Calculated properties

α-cristobalite SiO2(101) with 4.9 single silanols per nm², reaction O-SiHMe2* + NH3 → O-SiMe2(NH2)* + H2 (co-reactant's ligand exchange; following O-H* + SiH2Me2 → O-SiHMe2* + H2; the grafted Si is bonded to one O of the surface), 1.63 nm² cell / r2SCAN+rVV10 (remark: charges from the smooth valence density) / Bader charge of the reacting O atom at the transition state -1.48 e / Bader charge of the reacting Si atom at the transition state 2.92 e / Bader charge of the reacting N atom at the transition state -1.53 e